DFT results

At the HSE06 ΔSCF on r²SCAN+rVV10 geometries level, a Cl atom (bonded to Hf of the surface) of intact adsorbed SiH3Cl on surface-hydroxylated m-HfO2(-111) (2.3 OH_t and 2.3 OH_br per nm²) (coverage 0.76 × 10¹⁴ cm⁻²) (remark: its lab check passed, but had no case like this; partly dissociated, with a bond stretched by over 18%; at best metastable, as a reacted form is lower) shows a Cl 2p3/2 core-level binding energy (CLBE, from the surface's pre-adsorption vacuum level, aligned to one measured peak) of 203.38 eV.